Simulation summary

gamma-MoC (space group No. 187) (-1% equibiaxial strain in (0001)) was studied in r2SCAN+rVV10, where its computed Eg equals 0.00 eV. When unstrained MoC (NaCl type, Fm-3m) is measured, the band gap is 0 eV (a metal, no gap).